crystal	space group	theory	result
cubic WGdBaKO6	F-43m, cubic	r2SCAN	average QTAIM charge of K 0.85 e; average QTAIM charge of Ba 1.61 e; average QTAIM charge of Gd 2.15 e; average QTAIM charge of W 3.16 e; average QTAIM charge of O -1.30 e
orthorhombic InZn2Ir2NiZr3	Amm2, orthorhombic	r2SCAN	average QTAIM charge of Zr 1.65 e; average QTAIM charge of Ni -0.82 e; average QTAIM charge of Ir -1.92 e; average QTAIM charge of Zn -0.13 e; average QTAIM charge of In -0.04 e
tetragonal cerium copper silicide (CeCu2Si2)	I4/mmm, tetragonal	r2SCAN	average QTAIM charge of Ce 1.49 e; average QTAIM charge of Cu -0.28 e; average QTAIM charge of Si -0.47 e
hexagonal Sr-Ag-Zn compound Sr2Ag9Zn6	P6/mmm, hexagonal	r2SCAN	average QTAIM charge of Sr 1.40 e; average QTAIM charge of Ag -0.36 e; average QTAIM charge of Zn 0.08 e
tetragonal rubidium thallium cadmium fluoride (Rb2TlCd2F7)	I4/mmm, tetragonal	r2SCAN	average QTAIM charge of Rb 0.90 e; average QTAIM charge of Tl 0.89 e; average QTAIM charge of Cd 1.48 e; average QTAIM charge of F -0.81 e
La6Co2Zn	Immm	r2SCAN	average QTAIM charge of La 0.72 e; average QTAIM charge of Co -1.46 e; average QTAIM charge of Zn -1.42 e
monoclinic cesium lithium lead bromide (Cs2Li2PbBr6)	C2/m, monoclinic	r²SCAN+rVV10	average QTAIM charge of Cs 0.86 e; average QTAIM charge of Li 0.89 e; average QTAIM charge of Pb 1.22 e; average QTAIM charge of Br -0.79 e
tetragonal barium magnesium vanadium oxide (BaMg2V2O8)	I4_1/acd, tetragonal	r2SCAN	average QTAIM charge of Ba 1.64 e; average QTAIM charge of Mg 1.77 e; average QTAIM charge of V 2.26 e; average QTAIM charge of O -1.21 e